First-principles data

* gas-phase ion-pair formation e⁻ + Ru(allyl)2(CO) → Ru(allyl)(CO)⁺ + allyl⁻ + e⁻: PBE0-D3(BJ)//ωB97X-D3(BJ) (remark: not checked against measurements) thermochemical reaction threshold ΔE(0 K) 9.40 eV
* gas-phase ion-pair formation e⁻ + 1-C4F8 → C2F5⁺ + C2F3⁻ + e⁻, parent molecule: octafluoro-1-butene: ωB97M-V//ωB97X-D3(BJ) (remark: not checked against measurements) thermochemical reaction threshold ΔE(0 K) 11.35 eV
* ion-pair production in the gas phase (e + GeF2(NH2) → GeF(NH2)⁺ + F⁻ + e): r2SCAN-D4//ωB97X-D3(BJ) (remark: not checked against measurements) thermochemical reaction threshold ΔE(0 K) 9.61 eV
* the gas-phase dissociative ionization e⁻ + SiHClBr2 → SiHBr2⁺ + Cl + 2 e⁻: PBE0-D3(BJ)//ωB97X-D3(BJ) (remark: not checked against measurements) thermochemical reaction threshold ΔE(0 K) 12.22 eV
* gas-phase ion-pair formation e⁻ + GeCl2(PMe3) → GeCl(PMe3)⁺ + Cl⁻ + e⁻: ωB97M-V//ωB97X-D3(BJ) (remark: not checked against measurements) thermochemical reaction threshold ΔE(0 K) 6.44 eV
* the gas-phase dissociative ionization e⁻ + Si(O)HMe → Si(O)Me + H⁺ + 2 e⁻: PBE0-D3(BJ)//ωB97X-D3(BJ) (remark: not checked against measurements) thermochemical reaction threshold ΔE(0 K) 17.04 eV
* dissociative electron attachment to gas-phase CH2(SiCl3)2 forming SiCl3⁻ and SiCl3CH2, parent molecule: bis(trichlorosilyl)methane: ωB97M-V//ωB97X-D3(BJ) (remark: not checked against measurements) thermochemical reaction threshold ΔE(0 K) 1.00 eV
* dissociative electron ionisation of an isolated IrOCl molecule giving neutral IrCl, O⁺ and 2 outgoing electrons: CCSD(T)//ωB97X-D3(BJ) (remark: not checked against measurements; some of this molecule's thresholds have a large triples correction; spin-contaminated) thermochemical reaction threshold ΔE(0 K) 19.00 eV
* gas-phase dissociative ionization e⁻ + MoCpCl → MoCp + Cl⁺ + 2 e⁻: B2GP-PLYP-D3(BJ)//ωB97X-D3(BJ) (remark: not checked against measurements) thermochemical reaction threshold ΔE(0 K) 18.37 eV
* the gas-phase dissociative electron attachment e⁻ + RuHF2 → RuHF + F⁻: B2GP-PLYP-D3(BJ)//ωB97X-D3(BJ) (remark: not checked against measurements; a ground state's spin is unsure) thermochemical reaction threshold ΔE(0 K) 1.42 eV
* gas-phase dissociative electron attachment e⁻ + MoO2(Me-amd)2 → MoO(Me-amd)2 + O⁻, Me-amd: N,N'-dimethylacetamidinato: PBE0-D3(BJ)//ωB97X-D3(BJ) (remark: not checked against measurements) thermochemical reaction threshold ΔE(0 K) 3.56 eV
* the gas-phase dissociative ionization e⁻ + InH(NMe2)2 → In(NMe2)2 + H⁺ + 2 e⁻: r2SCAN-D4//ωB97X-D3(BJ) (remark: not checked against measurements) thermochemical reaction threshold ΔE(0 K) 16.31 eV
* reaction RuI2(CO)2(g) + e⁻ → RuI(CO)2⁻(g) + I(g): PBE0-D3(BJ)//ωB97X-D3(BJ) (remark: not checked against measurements) thermochemical reaction threshold ΔE(0 K) -0.53 eV
* the gas-phase dissociative electron attachment e⁻ + GaH(OtBu) → GaH⁻ + OtBu: ωB97M-V//ωB97X-D3(BJ) (remark: not checked against measurements) thermochemical reaction threshold ΔE(0 K) 2.28 eV
* gas-phase dissociative electron attachment e⁻ + GeCl(OMe) → GeCl + OCH3⁻: PBE0-D3(BJ)//ωB97X-D3(BJ) (remark: not checked against measurements) thermochemical reaction threshold ΔE(0 K) 2.37 eV
* gas-phase dissociative ionization e⁻ + RhCp(C2Me2) → RhCp + MeC≡CMe⁺ + 2 e⁻, C2Me2: 2-butyne: r2SCAN-D4//ωB97X-D3(BJ) (remark: not checked against measurements) thermochemical reaction threshold ΔE(0 K) 11.87 eV